DFT results

cubic magnesium phosphide (No. 206) / r2SCAN / shear modulus of elasticity 36 GPa / Young's modulus 90 GPa
Ir19Al17Si25 (Cm) / r2SCAN / shear modulus of elasticity 68 GPa / Young's modulus 181 GPa
rhombohedral MnAlI3 (No. 148) / r²SCAN+U+rVV10 / shear modulus of elasticity 7 GPa / Young's modulus 19 GPa
trigonal zinc iodide (No. 156) / r²SCAN+rVV10 / shear modulus of elasticity 6 GPa / Young's modulus 17 GPa
monoclinic V2O5·3H2O (No. 5) / r²SCAN+rVV10 / shear modulus of elasticity 17 GPa / Young's modulus 44 GPa
rhombohedral LiZr2Ta2C3O2 (No. 166) / r2SCAN / shear modulus of elasticity 110 GPa / Young's modulus 277 GPa
monoclinic Be2Ga2Al4O11 (No. 15) / PBEsol / shear modulus of elasticity 114 GPa / Young's modulus 284 GPa
monoclinic LiAg3Ti2O6 (No. 12) / r2SCAN / shear modulus of elasticity 39 GPa / Young's modulus 105 GPa